Simulation summary

- α-cristobalite SiO2(101) with 4.9 single silanols per nm², gain peak (mostly the antisymmetric deformation of CH3 bonded to Si) in the infrared difference spectrum (after less before, reacting groups only, field normal to the surface, 20 cm-1 line width) of the step O-H* + SiMe3(NC4H8) → O-SiMe2(NC4H8)* + CH4, 1.6 nm² cell: r²SCAN+rVV10 (remark: such values missed their lab check in r2SCAN+rVV10; the product may have lower forms) harmonic wavenumber 1448 cm-1